Computed values

According to rev-vdW-DF2, CH3C(O)CHCHC(CC)CC adsorbed on the Ru (10-11) facet (remark: this method missed its lab check) has a ΔE_form with CH4, H2O and H2 gases as the energy reference of 8.80 eV.
At the DD-PBE0 level, F interstitial in amorphous InGaZnO4 (cooling rate 3 K/ps) (mean across sites, EF at CBM, reservoir ½F2) (remark: a learned potential made the glass; not checked against measurements) shows a formation energy at charge -1 of -3.44 eV.
According to rev-vdW-DF2, Rh(CH2CHCH) adsorbed on the Rh (111) facet (remark: this method missed its lab check) has a ΔEf (vs. Rh(s), CH4(g), H2(g)) of 3.39 eV.
According to rev-vdW-DF2, H(ads) on Ir(111) predosed with B to 23.3 atoms per nm² (A = 1.03 nm²) (remark: this method missed its lab check on clean surfaces; the search may have missed a lower arrangement of the layer) has a formation energy relative to H2(g) of -0.75 eV and a change in adsorption energy relative to the clean surface (positive = weaker binding) of -0.25 eV.
According to RPBE//rev-vdW-DF2, Al(CH3CH(CH2)CH3)Cl/NiAl(110) (Al/Ni termination) (remark: the same calculation in rev-vdW-DF2 missed its lab check) has an E_f (vs. Al(s), CH4(g), HCl(g), H2(g)) of 1.50 eV.
According to RPBE//rev-vdW-DF2, C2H5 adsorbed on the Mo (110) facet (remark: the same calculation in rev-vdW-DF2 missed its lab check) has a formation energy relative to CH4(g) and H2(g) of 1.32 eV.
At the DD-PBE0 level, substitutional F at the O site in a-InGaZnO with In:Ga:Zn = 1:2:1 (site: O, original coordination: 2 Ga (1.85, 1.86 Å) + 1 In (2.22 Å), Fermi level: CBM, reference states: ½F2 and ½O2) (remark: a learned potential made the glass; not checked against measurements; one site in one model) shows a formation energy at charge +1 of -0.32 eV and a formation energy at charge -1 of -0.06 eV.
At the optB88-vdW//rev-vdW-DF2 level, SiH3SiHSiH3* on Si-terminated CoSi2(111) (remark: the same calculation in rev-vdW-DF2 missed its lab check; a bond is so stretched that an adsorbate may be little more than its pieces; some starts fell apart, so it may be short-lived) shows a formation energy relative to SiH4(g) and H2(g) of -1.25 eV.
According to RPBE//rev-vdW-DF2, Co(CH3N(CH3)CH2CHN(CH3)CH3)Cl adsorbed on Co(0001) (remark: the same calculation in rev-vdW-DF2 missed its lab check) has an E_form (ref. Co(s), CH4(g), NH3(g), HCl(g), H2(g)) of 7.87 eV.